adsorbate-free Mo(110), Mg atom (bonded to 2 C, and to 4 Mo of the surface) of intact adsorbed MgCp2, at a coverage of 0.89/nm² by r2SCAN ΔSCF on r2SCAN+rVV10 geometries (remark: not checked against measurements; partly dissociated, with a bond stretched by over 18%) → core-level Mg 2p3/2 binding-energy shift (relative to Mg bonded to 10 C in gaseous MgCp2, after adding the adsorbate-free surface's work function) -2.27 eV, initial-state part of the Mg 2p3/2 shift (relative to Mg bonded to 10 C in gaseous MgCp2, after adding the adsorbate-free surface's work function) 0.70 eV, final-state (screening) part of the Mg 2p3/2 shift (relative to Mg bonded to 10 C in gaseous MgCp2, after adding the adsorbate-free surface's work function) -2.97 eV